Relaxed structures from a DFT study of atomic H adsorbed on Ni-terminated δ-Ni2Si(100) (axes b < a < c) precovered with 5.7 I per nm²

They can include metastable forms and reference structures, such as a clean host or a free molecule. Learned potentials proposed many of the starting structures, and made any amorphous part.

A slab (HI6Ni48Si24), relaxed in rev-vdW-DF2 with the first 32 atoms held:
79
Lattice="10.2355 0 0 -0.551 10.2207 0 0 0 22.5" pbc="T T F"
Ni 0.311 1.679 6
Ni 7.85 4.234 6
Ni 5.154 6.789 6
Ni 2.457 9.344 6
Ni 4.737 0.949 6.646
Ni 2.041 3.504 6.646
Ni 9.58 6.059 6.646
Ni 6.883 8.614 6.646
Si 9.008 0.055 6.872
Si 6.311 2.61 6.872
Si 3.615 5.165 6.872
Si 0.918 7.72 6.872
Si 2.542 1.332 7.232
Si -0.155 3.887 7.232
Si 7.384 6.443 7.232
Si 4.687 8.998 7.232
Ni 8.507 2.226 7.459
Ni 5.81 4.782 7.459
Ni 3.114 7.337 7.459
Ni 0.417 9.892 7.459
Ni 6.777 0.401 8.104
Ni 4.081 2.956 8.104
Ni 1.384 5.511 8.104
Ni 8.923 8.067 8.104
Ni 0.762 2.154 8.508
Ni 8.3 4.709 8.508
Ni 5.604 7.264 8.508
Ni 2.907 9.819 8.508
Ni 9.268 0.329 9.154
Ni 6.571 2.884 9.154
Ni 3.874 5.439 9.154
Ni 1.178 7.994 9.154
Si 4.988 1.222 9.323
Si 2.291 3.773 9.339
Si 9.834 6.329 9.346
Si 7.149 8.879 9.334
Si 8.725 2.474 9.77
Si 6.049 5.027 9.769
Si 3.356 7.577 9.764
Si 0.652 10.146 9.762
Ni 2.782 1.591 9.93
Ni 0.075 4.142 9.921
Ni 7.631 6.696 9.931
Ni 4.943 9.258 9.89
Ni 7.213 0.836 10.613
Ni 4.499 3.433 10.608
Ni 1.786 5.944 10.575
Ni 9.367 8.514 10.6
Ni 0.334 1.77 10.975
Ni 7.906 4.295 11.01
Ni 5.236 6.824 11.025
Ni 2.533 9.402 10.996
Ni 4.734 0.951 11.568
Ni 2.001 3.508 11.597
Ni 9.574 6.05 11.611
Ni 6.9 8.588 11.586
Si 8.988 0.019 12.026
Si 6.285 2.586 11.969
Si 3.586 5.138 12.019
Si 0.903 7.704 12.022
Si 2.499 1.327 12.225
Ni 3.109 7.323 12.189
Si 4.669 8.954 12.162
Ni 0.414 9.897 12.219
Ni 8.468 2.19 12.308
Si -0.184 3.889 12.271
Ni 5.785 4.742 12.322
Si 7.397 6.411 12.281
Ni 4.002 2.875 13.049
Ni 1.391 5.521 13.045
Ni 6.68 0.303 13.056
Ni 8.924 8.062 13.063
H 1.676 0.473 13.441
I 9.187 2.76 14.665
I 6.352 5.451 14.689
I 4.985 1.227 14.759
I 2.615 4.108 14.827
I 7.422 9.189 14.823
I 0.167 6.915 14.858

A slab (HI6Ni48Si24), relaxed in rev-vdW-DF2 with the first 32 atoms held:
79
Lattice="10.2355 0 0 -0.551 10.2207 0 0 0 22.5" pbc="T T F"
Ni 0.311 1.679 6
Ni 7.85 4.234 6
Ni 5.154 6.789 6
Ni 2.457 9.344 6
Ni 4.737 0.949 6.646
Ni 2.041 3.504 6.646
Ni 9.58 6.059 6.646
Ni 6.883 8.614 6.646
Si 9.008 0.055 6.872
Si 6.311 2.61 6.872
Si 3.615 5.165 6.872
Si 0.918 7.72 6.872
Si 2.542 1.332 7.232
Si -0.155 3.887 7.232
Si 7.384 6.443 7.232
Si 4.687 8.998 7.232
Ni 8.507 2.226 7.459
Ni 5.81 4.782 7.459
Ni 3.114 7.337 7.459
Ni 0.417 9.892 7.459
Ni 6.777 0.401 8.104
Ni 4.081 2.956 8.104
Ni 1.384 5.511 8.104
Ni 8.923 8.067 8.104
Ni 0.762 2.154 8.508
Ni 8.3 4.709 8.508
Ni 5.604 7.264 8.508
Ni 2.907 9.819 8.508
Ni 9.268 0.329 9.154
Ni 6.571 2.884 9.154
Ni 3.874 5.439 9.154
Ni 1.178 7.994 9.154
Si 4.99 1.215 9.34
Si 2.302 3.773 9.334
Si 9.834 6.334 9.334
Si 7.135 8.88 9.34
Si 8.743 2.476 9.769
Si 6.048 5.021 9.768
Si 3.345 7.581 9.765
Si 0.644 10.142 9.768
Ni 2.784 1.593 9.921
Ni 0.094 4.149 9.903
Ni 7.632 6.699 9.92
Ni 4.919 9.242 9.937
Ni 7.183 0.83 10.576
Ni 4.52 3.405 10.605
Ni 1.807 5.957 10.608
Ni 9.348 8.529 10.604
Ni 0.39 1.733 11.027
Ni 7.9 4.315 11.027
Ni 5.24 6.831 10.974
Ni 2.494 9.433 10.974
Ni 4.727 0.938 11.6
Ni 2.049 3.498 11.587
Ni 9.574 6.067 11.587
Ni 6.873 8.603 11.6
Si 8.979 0.038 12.011
Si 6.296 2.58 12.011
Si 3.588 5.149 12.014
Si 0.904 7.692 12.014
Ni 8.503 2.223 12.19
Si -0.171 3.87 12.191
Ni 3.117 7.34 12.21
Si 2.533 1.303 12.256
Ni 5.779 4.753 12.303
Si 7.355 6.433 12.256
Si 4.679 8.988 12.251
Ni 0.39 9.859 12.303
Ni 6.751 0.373 13.04
Ni 4.042 2.913 13.057
Ni 1.335 5.46 13.058
Ni 8.881 8.026 13.057
H 3.844 8.108 13.44
I 1.611 0.242 14.674
I 6.345 5.455 14.674
I 5.342 1.556 14.832
I 2.563 4.071 14.82
I -0.118 6.611 14.82
I 7.456 9.25 14.832

A slab (HI6Ni48Si24), relaxed in rev-vdW-DF2 with the first 32 atoms held:
79
Lattice="10.2355 0 0 -0.551 10.2207 0 0 0 22.5" pbc="T T F"
Ni 0.311 1.679 6
Ni 7.85 4.234 6
Ni 5.154 6.789 6
Ni 2.457 9.344 6
Ni 4.737 0.949 6.646
Ni 2.041 3.504 6.646
Ni 9.58 6.059 6.646
Ni 6.883 8.614 6.646
Si 9.008 0.055 6.872
Si 6.311 2.61 6.872
Si 3.615 5.165 6.872
Si 0.918 7.72 6.872
Si 2.542 1.332 7.232
Si -0.155 3.887 7.232
Si 7.384 6.443 7.232
Si 4.687 8.998 7.232
Ni 8.507 2.226 7.459
Ni 5.81 4.782 7.459
Ni 3.114 7.337 7.459
Ni 0.417 9.892 7.459
Ni 6.777 0.401 8.104
Ni 4.081 2.956 8.104
Ni 1.384 5.511 8.104
Ni 8.923 8.067 8.104
Ni 0.762 2.154 8.508
Ni 8.3 4.709 8.508
Ni 5.604 7.264 8.508
Ni 2.907 9.819 8.508
Ni 9.268 0.329 9.154
Ni 6.571 2.884 9.154
Ni 3.874 5.439 9.154
Ni 1.178 7.994 9.154
Si 5.001 1.21 9.298
Si 2.296 3.777 9.338
Si 9.829 6.333 9.354
Si 7.139 8.885 9.364
Si 8.749 2.487 9.764
Si 6.038 5.035 9.766
Si 3.352 7.583 9.769
Si 0.659 10.134 9.767
Ni 2.794 1.593 9.879
Ni 0.094 4.151 9.927
Ni 7.626 6.706 9.935
Ni 4.93 9.246 9.937
Ni 7.218 0.846 10.559
Ni 4.513 3.405 10.613
Ni 1.811 5.974 10.613
Ni 9.345 8.553 10.606
Ni 0.384 1.694 10.989
Ni 7.878 4.331 10.982
Ni 5.198 6.841 11.003
Ni 2.476 9.364 11.028
Ni 4.721 0.897 11.514
Ni 2.058 3.465 11.597
Ni 9.551 6.054 11.616
Ni 6.881 8.591 11.642
Si 6.274 2.56 12.01
Si 3.593 5.145 11.959
Si 0.889 7.7 11.985
Si 8.939 0.012 12.1
Si 2.542 1.255 12.157
Ni 8.488 2.219 12.196
Si -0.186 3.848 12.206
Ni 5.775 4.748 12.31
Si 7.347 6.471 12.292
Ni 3.083 7.304 12.332
Si 4.719 8.954 12.305
Ni 0.401 9.887 12.387
Ni 6.729 0.418 12.956
Ni 4.077 2.755 13.077
Ni 1.312 5.396 13.056
Ni 8.964 8.025 13.115
H 9.234 2.994 13.415
I 2.354 3.705 14.72
I 6.308 5.34 14.686
I 3.489 7.992 14.716
I -0.319 6.318 14.794
I -0.452 10.043 14.78
I 5.47 1.414 14.881

A slab (HI6Ni48Si24), relaxed in rev-vdW-DF2 with the first 32 atoms held:
79
Lattice="10.2355 0 0 -0.551 10.2207 0 0 0 22.5" pbc="T T F"
Ni 0.311 1.679 6
Ni 7.85 4.234 6
Ni 5.154 6.789 6
Ni 2.457 9.344 6
Ni 4.737 0.949 6.646
Ni 2.041 3.504 6.646
Ni 9.58 6.059 6.646
Ni 6.883 8.614 6.646
Si 9.008 0.055 6.872
Si 6.311 2.61 6.872
Si 3.615 5.165 6.872
Si 0.918 7.72 6.872
Si 2.542 1.332 7.232
Si -0.155 3.887 7.232
Si 7.384 6.443 7.232
Si 4.687 8.998 7.232
Ni 8.507 2.226 7.459
Ni 5.81 4.782 7.459
Ni 3.114 7.337 7.459
Ni 0.417 9.892 7.459
Ni 6.777 0.401 8.104
Ni 4.081 2.956 8.104
Ni 1.384 5.511 8.104
Ni 8.923 8.067 8.104
Ni 0.762 2.154 8.508
Ni 8.3 4.709 8.508
Ni 5.604 7.264 8.508
Ni 2.907 9.819 8.508
Ni 9.268 0.329 9.154
Ni 6.571 2.884 9.154
Ni 3.874 5.439 9.154
Ni 1.178 7.994 9.154
Si 4.987 1.226 9.341
Si 9.838 6.318 9.293
Si 7.142 8.888 9.321
Si 2.293 3.767 9.356
Si 8.743 2.47 9.771
Si 6.057 5.037 9.764
Si 3.361 7.599 9.758
Si 0.656 10.152 9.765
Ni 2.789 1.593 9.949
Ni 0.082 4.13 9.934
Ni 7.636 6.708 9.887
Ni 4.943 9.27 9.896
Ni 1.81 5.944 10.531
Ni 7.202 0.856 10.608
Ni 4.515 3.441 10.597
Ni 9.349 8.532 10.601
Ni 0.374 1.747 10.999
Ni 7.876 4.27 11.018
Ni 5.189 6.807 11.036
Ni 2.496 9.401 11.025
Ni 9.588 6.011 11.52
Ni 4.708 0.952 11.594
Ni 2.045 3.519 11.648
Ni 6.901 8.581 11.57
Si 0.882 7.705 11.93
Si 8.983 0.034 11.956
Si 6.288 2.587 11.972
Si 3.585 5.131 12.031
Si 7.395 6.367 12.158
Si 4.641 8.944 12.165
Si 2.502 1.391 12.302
Ni 8.489 2.202 12.296
Si -0.103 3.873 12.311
Ni 3.076 7.314 12.258
Ni 0.383 9.879 12.307
Ni 5.812 4.771 12.395
Ni 6.687 0.278 13.043
Ni 1.38 5.607 13.013
Ni 4.131 2.93 13.111
Ni 8.924 7.871 13.064
H 2.567 6.598 13.604
I 1.492 0.192 14.693
I 8.957 2.884 14.669
I 7.206 8.844 14.702
I 5.078 1.214 14.782
I 5.059 4.91 14.803
I -0.071 6.492 14.91

A slab (HI6Ni48Si24), relaxed in rev-vdW-DF2 with the first 32 atoms held:
79
Lattice="10.2355 0 0 -0.551 10.2207 0 0 0 22.5" pbc="T T F"
Ni 0.311 1.679 6
Ni 7.85 4.234 6
Ni 5.154 6.789 6
Ni 2.457 9.344 6
Ni 4.737 0.949 6.646
Ni 2.041 3.504 6.646
Ni 9.58 6.059 6.646
Ni 6.883 8.614 6.646
Si 9.008 0.055 6.872
Si 6.311 2.61 6.872
Si 3.615 5.165 6.872
Si 0.918 7.72 6.872
Si 2.542 1.332 7.232
Si -0.155 3.887 7.232
Si 7.384 6.443 7.232
Si 4.687 8.998 7.232
Ni 8.507 2.226 7.459
Ni 5.81 4.782 7.459
Ni 3.114 7.337 7.459
Ni 0.417 9.892 7.459
Ni 6.777 0.401 8.104
Ni 4.081 2.956 8.104
Ni 1.384 5.511 8.104
Ni 8.923 8.067 8.104
Ni 0.762 2.154 8.508
Ni 8.3 4.709 8.508
Ni 5.604 7.264 8.508
Ni 2.907 9.819 8.508
Ni 9.268 0.329 9.154
Ni 6.571 2.884 9.154
Ni 3.874 5.439 9.154
Ni 1.178 7.994 9.154
Si 4.99 1.217 9.32
Si 2.298 3.776 9.333
Si 9.834 6.326 9.32
Si 7.135 8.88 9.327
Si 8.758 2.487 9.76
Si 6.048 5.02 9.789
Si 3.339 7.587 9.789
Si 0.664 10.157 9.761
Ni 2.795 1.593 9.923
Ni 0.092 4.154 9.923
Ni 7.617 6.699 9.92
Ni 4.931 9.244 9.92
Ni 7.192 0.887 10.541
Ni 9.386 8.507 10.54
Ni 4.507 3.413 10.591
Ni 1.817 5.962 10.59
Ni 7.893 4.232 11.04
Ni 5.166 6.802 10.994
Ni 2.454 9.387 11.04
Ni 0.342 1.712 11.056
Ni 4.733 0.908 11.569
Ni 2.009 3.47 11.558
Ni 9.539 6.052 11.569
Ni 6.823 8.551 11.603
Si 9.002 0.049 11.824
Si 6.264 2.525 12.083
Si 3.545 5.091 12.121
Si 0.836 7.669 12.083
Si 2.523 1.292 12.269
Si -0.194 3.866 12.268
Ni 5.779 4.732 12.321
Si 7.376 6.394 12.255
Ni 3.065 7.302 12.32
Si 4.64 8.987 12.255
Ni 8.495 2.193 12.4
Ni 0.385 9.879 12.398
Ni 4.057 2.909 12.944
Ni 1.338 5.485 12.944
Ni 6.838 0.291 12.957
Ni 8.812 8.121 12.957
H 7.194 8.945 13.206
I 6.559 5.456 14.647
I 3.745 8.119 14.647
I 7.816 1.66 14.835
I -0.112 9.177 14.834
I 3.299 1.901 15.047
I 0.372 4.663 15.043

A slab (I6Ni48Si24), relaxed in rev-vdW-DF2 with the first 32 atoms held:
78
Lattice="10.2355 0 0 -0.551 10.2207 0 0 0 22.5" pbc="T T F"
Ni 0.311 1.679 6
Ni 7.85 4.234 6
Ni 5.154 6.789 6
Ni 2.457 9.344 6
Ni 4.737 0.949 6.646
Ni 2.041 3.504 6.646
Ni 9.58 6.059 6.646
Ni 6.883 8.614 6.646
Si 9.008 0.055 6.872
Si 6.311 2.61 6.872
Si 3.615 5.165 6.872
Si 0.918 7.72 6.872
Si 2.542 1.332 7.232
Si -0.155 3.887 7.232
Si 7.384 6.443 7.232
Si 4.687 8.998 7.232
Ni 8.507 2.226 7.459
Ni 5.81 4.782 7.459
Ni 3.114 7.337 7.459
Ni 0.417 9.892 7.459
Ni 6.777 0.401 8.104
Ni 4.081 2.956 8.104
Ni 1.384 5.511 8.104
Ni 8.923 8.067 8.104
Ni 0.762 2.154 8.508
Ni 8.3 4.709 8.508
Ni 5.604 7.264 8.508
Ni 2.907 9.819 8.508
Ni 9.268 0.329 9.154
Ni 6.571 2.884 9.154
Ni 3.874 5.439 9.154
Ni 1.178 7.994 9.154
Si 4.986 1.228 9.338
Si 9.839 6.318 9.291
Si 7.144 8.887 9.318
Si 2.293 3.768 9.354
Si 8.739 2.467 9.773
Si 6.051 5.032 9.767
Si 3.355 7.597 9.767
Si 0.651 10.144 9.766
Ni 2.784 1.59 9.941
Ni 0.077 4.126 9.936
Ni 7.633 6.705 9.882
Ni 4.942 9.267 9.892
Ni 1.798 5.939 10.527
Ni 7.199 0.857 10.615
Ni 4.504 3.448 10.599
Ni 9.364 8.519 10.609
Ni 0.355 1.728 11
Ni 7.864 4.255 11.03
Ni 5.213 6.811 11.029
Ni 2.49 9.43 11.03
Ni 9.559 6.007 11.509
Ni 4.717 0.954 11.589
Ni 2.032 3.48 11.631
Ni 6.907 8.584 11.563
Si 8.982 0.026 11.972
Si 6.279 2.588 11.988
Si 0.878 7.677 11.986
Si 3.55 5.121 12.052
Si 7.387 6.369 12.162
Ni 3.087 7.317 12.177
Si 4.65 8.949 12.155
Si 2.506 1.368 12.3
Ni 8.473 2.188 12.325
Si -0.126 3.842 12.303
Ni 0.379 9.865 12.316
Ni 5.798 4.776 12.39
Ni 1.345 5.538 12.922
Ni 6.687 0.259 13.056
Ni 4.117 2.918 13.098
Ni 8.913 7.873 13.068
I 1.491 0.259 14.69
I 8.903 2.912 14.7
I 4.823 5.011 14.745
I 7.21 8.821 14.729
I 5.111 1.269 14.802
I 0.123 6.554 14.86
